{"formula": "Ta3Nb3HgSn", "sg": "R3", "xc": "RPBE", "remark": "doubtful: it includes the strain energy of another functional's geometry", "ΔH_mix relative to Nb6HgSn (Pm-3) and Ta6HgSn (Pm-3) [meV atom⁻¹]": -4.128}